Computed values

compound, symmetry, theory, depth of the opposite-spin VBM below the overall VBM [eV], E_CBM(opposite spin) − E_CBM [eV]
tavorite-type vanadium fluorophosphate, -, r²SCAN+U, 0.86, 0.84
CrGdI6, #5, r²SCAN+U+rVV10, 0.11, 1.20
NiCuAgF6, #2, r²SCAN+U, 0.32, 1.76
K3MnCl6, P21/c, r²SCAN+U+rVV10, 0.58, 2.67